Computed values

CaMgIn2 (P4/mmm)
functional: r²SCAN
Mg–In nearest-neighbor distance: 3.06 Å
Ca–In nearest-neighbor distance: 3.35 Å

Cd$_{5}$GeCl$_{12}$ (#12)
functional: r2SCAN+rVV10
Cd–Cl nearest-neighbor distance: 2.64 Å
Ge–Cl nearest-neighbor distance: 2.68 Å

LiTbSe$_{2}$ (#166)
functional: r²SCAN
Li–Se nearest-neighbor distance: 2.85 Å
Tb–Se nearest-neighbor distance: 2.87 Å

CuHfSnS$_{4}$ (#74)
functional: r²SCAN
Cu–S nearest-neighbor distance: 2.31 Å
Hf–S nearest-neighbor distance: 2.53 Å
Sn–S nearest-neighbor distance: 2.66 Å

Rb$_{2}$Pu$_{3}$AsO$_{12}$ (#2)
functional: r2SCAN+U
As–O nearest-neighbor distance: 1.79 Å
Pu–O nearest-neighbor distance: 1.90 Å
Rb–O nearest-neighbor distance: 3.13 Å

MnUSe4 (P2/m)
functional: r2SCAN+rVV10
Mn–Se nearest-neighbor distance: 2.56 Å
U–Se nearest-neighbor distance: 2.69 Å

Cs$_{2}$RbAuF$_{6}$ (#225)
functional: r²SCAN
Au–F nearest-neighbor distance: 2.11 Å
Rb–F nearest-neighbor distance: 2.63 Å
Cs–F nearest-neighbor distance: 3.36 Å

KCu$_{2}$VCl$_{8}$ (#2)
functional: r2SCAN+rVV10
Cu–Cl nearest-neighbor distance: 2.23 Å
V–Cl nearest-neighbor distance: 2.24 Å
K–Cl nearest-neighbor distance: 3.12 Å

Li$_{3}$Ni$_{3}$MnO$_{8}$ (#2)
functional: r2SCAN+U
Ni–O nearest-neighbor distance: 1.86 Å
Mn–O nearest-neighbor distance: 1.92 Å
Li–O nearest-neighbor distance: 2.02 Å

Sc$_{5}$GeBi$_{2}$ (#62)
functional: r²SCAN
Sc–Ge nearest-neighbor distance: 2.72 Å
Sc–Bi nearest-neighbor distance: 2.99 Å

CaLaCu$_{10}$ (#47)
functional: r²SCAN
shortest Cu–Cu bond length: 2.47 Å
Ca–Cu nearest-neighbor distance: 2.89 Å
La–Cu nearest-neighbor distance: 2.97 Å

Ni$_{2}$RhIr$_{3}$ (#15)
functional: r²SCAN
Ni–Ir nearest-neighbor distance: 2.59 Å
Rh–Ir nearest-neighbor distance: 2.60 Å